First-principles data

Within r2SCAN+rVV10, Os replacing Ru in yttrium ruthenium phosphide YRu4P2 (P42/mnm, no. 136) (1 of 16 replaced) is found to have a substitution energy E_sub of 0.43 eV.
Sr substituting for La (6-fold site) in La3NbO7 (Pnma) (1 in 12) was studied in PBEsol, where its cell parameter a equals 7.731 Å, its unit cell dimension b equals 11.06 Å, its lattice parameter c equals 7.626 Å, its average nearest-neighbor distance at the 6-coordinate dopant site equals 2.554 Å and its atomic volume change ΔΩ/Ω0 equals 0.202 %.
Within HSE06, Au8AgZn5 (I-4) is found to have an electronic DOS in a window of about ±0.4 eV centered on the Fermi energy of 0.240 states/eV per atom.
Within HSE06, Ba replacing Ta in ferroelectric lithium tantalate (R3c, no. 161) (1 of 8 replaced) is found to have a calculated E_LUMO − E_HOMO of 2.434 eV, a net spin magnetic moment per cell of 3 μB and a maximum spin magnetic moment on a single atom of 0.605 μB.